Simulation summary

Ba2SrZn3O6 (space group C2, monoclinic) | rigid-ion Morse (force field) | bulk modulus B0: 77 GPa
ScPt2Si2 (space group P4/nmm, tetragonal) | GGA-PBEsol | bulk modulus B0: 176 GPa
MgCu2I4 (space group I-42m, tetragonal) | GFN1-xTB (tight binding) | bulk modulus B0: 20 GPa
BaAuSn (space group Imm2, orthorhombic) | GGA-PBEsol | bulk modulus B0: 50 GPa
Al4SnSiSe2 (space group I-4, tetragonal) | r²SCAN | bulk modulus B0: 59 GPa
ZrMo2Ga4 (space group I4/mmm, tetragonal) | r²SCAN | bulk modulus B0: 163 GPa
Al2Si2S3O3 (space group P1, triclinic) | HSE | bulk modulus B0: 106 GPa
CaN6 (space group Fddd, orthorhombic) | r²SCAN | bulk modulus B0: 52 GPa; vs experiment: bulk modulus 31 GPa
Ir3Zn (space group I4/mmm, tetragonal) | PET-OMAD-S (machine-learned potential) | bulk modulus B0: 316 GPa
CsRbK4O2Cl2 (space group P4/m, tetragonal) | GGA-PBEsol | bulk modulus B0: 20 GPa
IrIn2 (space group I4/mcm) | PET-OMat-S (machine-learned potential) | bulk modulus B0: 87 GPa
IrNi2Sb6 (space group P-31m, trigonal) | GGA-PBEsol | bulk modulus B0: 110 GPa
VAu8 (space group I4/mmm, tetragonal) | GGA-PBEsol (remark: not the ground state) | bulk modulus B0: 169 GPa
Hf2AlGa5 (space group Cmmm, orthorhombic) | MACE-MPA-0 (machine-learned potential) | bulk modulus B0: 106 GPa
Ga2Se3S2 (space group Cm, monoclinic) | PET-MAD-S 1.6 (machine-learned potential) | bulk modulus B0: 23 GPa
WPd8 (space group I4/mmm, tetragonal) | SevenNet-0 (machine-learned potential) | bulk modulus B0: 173 GPa
K2LiScCl6 (space group I4/m, tetragonal) | GGA-PBEsol | bulk modulus B0: 26 GPa
Fe4Co4PtNi (space group Amm2) | GGA-PBEsol | bulk modulus B0: 204 GPa
MgTiNi (space group P4/nmm, tetragonal) | EAM (force field) | bulk modulus B0: 70 GPa
RhIr3 (space group Fmmm, orthorhombic) | GGA-PBEsol | bulk modulus B0: 367 GPa
Sc5IrIn4 (space group P4/mmm, tetragonal) | r²SCAN | bulk modulus B0: 82 GPa
PtAg3 (space group C2/m, monoclinic) | GGA-PBEsol | bulk modulus B0: 154 GPa
Co6BSiGe (space group P-6) | SevenNet-0 (machine-learned potential) (remark: doubtful: it relaxed to a cell whose proportions differ from the given one's by over 8%) | bulk modulus B0: 227 GPa
NiHfAs2 (space group P4/nmm, tetragonal) | PET-OMat-S (machine-learned potential) | bulk modulus B0: 130 GPa